compound; system; functional; remark; electron affinity [eV]
ScBiSe2Te; sheet; DFT-LDA; doubtful; 4.97
SSeZr; 2D sheet; HSE06@PBE; -; 4.68